Ba4 Ge1 Si3 Sr4 [P-43m, no. 215] by HSE06 → ΔE_mix vs. F-43m BaSrSi and F-43m BaSrGe 0.081 meV atom⁻¹
Au4 La3 Sr1 [P4/mmm, no. 123], neutral lanthanum-site vacancy (site 3 of 3), 32-atom supercell, referenced to the pure elements by PET-OMat-S (machine-learned potential) → defect formation enthalpy ΔHf 1.55 eV
As1 C2 Hf4 Sb1 [P-6m2, no. 187], niobium substitutional on hafnium (site 1 of 2), substituted fraction x = 1/16 by HSE06 → DOS within ~0.4 eV of EF 0.350 states/eV per atom
Pt2 S10 Sn3 [C2/m, no. 12] by r2SCAN+D3(BJ) → hole effective mass (harmonic mean over directions) 1.408 mₑ